Simulation summary

r²SCAN gives Fe at the fcc Cu Σ5 (210)[001] symmetric tilt GB (solute swapped for a Cu atom 1.7 Å from the plane of the boundary, one per 0.86 nm² of boundary area) (remark: this method missed its lab check) a segregation energy from a substitutional site in bulk Cu (negative if bound) of -0.08 eV.
PBE0-D3(BJ) on r²SCAN+rVV10 geometries gives the reaction Si-O + H2 → Si-H + H-O of one molecule with one Si-O bond in a-MgSiO$_{3}$ (mean of representative bonds, n = 3) (remark: barely checked against measurements; a learned potential made the glass; probably about 0.2 eV too low, to judge by coupled cluster on molecules; the search is unsure in glasses with a metal; at some sites a higher saddle may lie on the way; at some sites it includes the molecule's move from another atom, where it may react more easily) an activation barrier (from the molecule's lowest state beside the bond) of 2.05 eV.